{"compound": "cubic CuTl2AsCl6", "space_group": "Fm-3m", "method": "r²SCAN + spin-orbit coupling", "valence spin splitting [meV]": 0.00, "valence spin splitting coefficient α [eV Å]": 0.00, "conduction spin splitting [meV]": 0.00, "conduction spin splitting coefficient α [eV Å]": 0.00}
{"compound": "monoclinic CuBiO2", "space_group": "C2/m", "method": "r²SCAN + spin-orbit coupling", "valence spin splitting [meV]": 0.00, "valence spin splitting coefficient α [eV Å]": 0.00, "conduction spin splitting [meV]": 0.00, "conduction spin splitting coefficient α [eV Å]": 0.00}
{"compound": "orthorhombic RbCs2PO4", "space_group": "Imm2", "method": "r²SCAN + spin-orbit coupling", "valence spin splitting [meV]": 0.00, "conduction spin splitting [meV]": 0.00}
{"compound": "monoclinic PbNaF5", "space_group": "C2/c", "method": "r²SCAN + spin-orbit coupling", "valence spin splitting [meV]": 0.00, "valence spin splitting coefficient α [eV Å]": 0.00, "conduction spin splitting [meV]": 0.00, "conduction spin splitting coefficient α [eV Å]": 0.00}
{"compound": "C8H6Br4", "space_group": "P-1", "method": "r²SCAN + spin-orbit coupling", "valence spin splitting [meV]": 0.00, "valence spin splitting coefficient α [eV Å]": 0.00, "conduction spin splitting [meV]": 0.00, "conduction spin splitting coefficient α [eV Å]": 0.00}
{"compound": "trigonal LaGeBO5", "space_group": "P31", "method": "r²SCAN + spin-orbit coupling", "valence spin splitting [meV]": 2, "conduction spin splitting [meV]": 0.00}
{"compound": "monoclinic XeF3", "space_group": "P21/c", "method": "r²SCAN + spin-orbit coupling", "valence spin splitting [meV]": 0.00, "valence spin splitting coefficient α [eV Å]": 0.00, "conduction spin splitting [meV]": 0.00, "conduction spin splitting coefficient α [eV Å]": 0.00}
{"compound": "orthorhombic LiK3P2O7", "space_group": "C2221", "method": "r²SCAN + spin-orbit coupling", "valence spin splitting [meV]": 3, "conduction spin splitting [meV]": 0.00}